Calculated properties

rev-vdW-DF2 predicts that the reaction CH3N(CH2)CHC(CH2)O* + O* → CH2N(CH2)CHC(CH2)O* + OH* on Cu(111) (remark: not checked against measurements) has a ΔE_rxn (species adsorbed separately) of 0.01 eV. rev-vdW-DF2 predicts that the CH3C(CH)O* + O* → CH3C(C)O* + OH* step on the (321) surface of Mo (remark: not checked against measurements) has a ΔE_rxn (species adsorbed separately) of 0.04 eV.